Calculated properties

TaTiB$_3$ in Cmcm, (001) surface, t$_{film}$ = 6.1 Å by GGA-PBEsol => calculated band gap 0.00 eV
Al$_2$Pt$_5$Ni in I4/mmm by r²SCAN => calculated band gap 0.00 eV
Y$_2$La$_3$Mg in P4/mmm, (110) surface, t$_{film}$ = 10.3 Å by r²SCAN => calculated band gap 0.00 eV
MgHgGePbP$_4$ in I$\bar{4}$ by r²SCAN => calculated band gap 0.47 eV
ordered Hg$_{0.5}$Zn$_{0.5}$O in I$\bar{4}$2d, (110) surface, t$_{film}$ = 7.0 Å by GGA-PBEsol => calculated band gap 1.21 eV
GaCu$_2$Y$_3$Mg$_3$ in P$\bar{6}$2m, (10$\bar{1}$0) surface, t$_{film}$ = 12.9 Å by r²SCAN => calculated band gap 0.00 eV
MoNi$_2$Ge$_3$ in Pmc2$_1$ by HSE => calculated band gap 0.00 eV
TaCa$_3$N$_3$ in Cmcm, (001) surface, t$_{film}$ = 12.7 Å by HISS => calculated band gap 0.68 eV
Pt$_3$RhNb$_4$ in P4/mmm by r2SCAN-L => calculated band gap 0.00 eV
PdMoTi$_2$ in Fm$\bar{3}$m, (110) surface, t$_{film}$ = 11.0 Å by HSE12s => calculated band gap 0.00 eV
Ti$_6$C$_5$, (110) film, ≈9 Å thick, Ti → Nb substitution at the outermost Ti sites by GGA-PBEsol => calculated band gap 0.00 eV
WCaO$_4$ in P2/c by HSE12+SOC => calculated band gap 5.54 eV